Pd2Au3 in Cmcm; r²SCAN; interband ε_2 at 0.5 eV: 68; interband ε_2 at 0.75 eV: 44; interband ε_2 at 1 eV: 36; interband ε_2 at 1.25 eV: 28; interband ε_2 at 1.5 eV: 23; interband ε_2 at 2 eV: 18
TaVMn2 in P4/mmm; r²SCAN; magnitude of C_Q(V): 1.11 MHz; highest V NQR frequency: 0.238 MHz; principal EFG component V_zz at the Mn site: -0.01 ×10²¹ V/m²
YMg2ZnSn2 in Pmc21; r²SCAN; resistivity–mean free path product along the worst axis: 37.2 ×10⁻¹⁶ Ω m²
Cu2HgMnS4 in I-42m; r²SCAN; magnitude of m_s(Cu) with SOC: 0.25 μ_B; magnitude of m_s(Mn) with SOC: 3.60 μ_B; net spin moment μ_S from a spin-orbit calculation: 3.00 μB per formula unit
YIrGe2 in Immm; r²SCAN; elastic stiffness constant C11: 215 GPa; elastic stiffness constant C12: 62.7 GPa; elastic stiffness constant C13: 107 GPa; elastic stiffness constant C22: 275 GPa; elastic stiffness constant C23: 85.5 GPa; elastic stiffness constant C33: 203 GPa
C11H10Br2O3 in P21; r2SCAN+rVV10; average Bader charge of C: 0.22 e; average Bader charge of H: 0.10 e; average Bader charge of O: -1.14 e; average Bader charge of Br: 0.01 e
Nb5Mo4Ni in P4/mmm; r²SCAN; resistivity–mean free path product along the worst axis: 17.7 ×10⁻¹⁶ Ω m²
Cs2Be2S3 in C2/c; r2SCAN+rVV10 shifted to the HSE06 gap; long-wavelength refractive index: 1.87; high-frequency dielectric constant: 3.51; real part of the complex refractive index at 589 nm: 1.92; Δn(λ → ∞): 0.086; birefringence Δn at 589 nm: 0.098; Abbe number: 25
AcP2O6Cl in C2/c; r²SCAN; m_e*: 1.00 m0
SnV2(P2O7)2 in P1; r2SCAN+U; spin splitting between the valence band edges: 1.45 eV; E_CBM(opposite spin) − E_CBM: 0.96 eV
tolbachite (CuCl2) in C2/m; r2SCAN + SOC; μ_orb of Cu (spins ∥ [0.07 1 0.07]): 0.022 μ_B; μ_orb of Cu (spins ∥ [0.96 −0.30 1]): 0.022 μ_B
Pu2Rh3Al in R-3m; r²SCAN; intraband plasma frequency: 2.72 eV; √⟨v_F²⟩: 2.84 ×10⁵ m/s; λ × ρ_0: 20.6 ×10⁻¹⁶ Ω m²; ħω_p,min: 2.56 eV; maximum plasma frequency: 3.02 eV; electrical resistivity times electron mean free path (ρ·λ) for transport along the best axis: 17.4 ×10⁻¹⁶ Ω m²